Simulation summary

## TaNiGa (F-43m, #216)
MS-PBEl results
formation energy: -0.37 eV per atom

## YTaB4 (P6/mmm, #191)
DFT (PBEsol) results
formation energy: -0.81 eV per atom

## Sn2SiGe3 (P3m1, #156)
optPBE-vdW results
formation energy: 0.09 eV per atom

## HfZrGe2As2 (P4mm, #99)
hybrid DFT (HSE06) results
formation energy: -0.79 eV per atom

## Sn3SeTe2 (P-3m1)
DFT (PBEsol) results
formation energy: -0.34 eV per atom

## HfV2N (P4/nmm, #129)
hybrid DFT (HSE06) results
remark: doubtful: it includes the strain energy of another functional's geometry
formation energy: -0.94 eV per atom

## ordered CdSe0.5Te0.5 (P3m1, #156)
PET-OMAD-S (machine-learned potential) results
formation energy: -0.45 eV per atom

## LaCrSi2 (Cmcm)
DFT (PBEsol) results
remark: not the ground state
formation energy: -0.51 eV per atom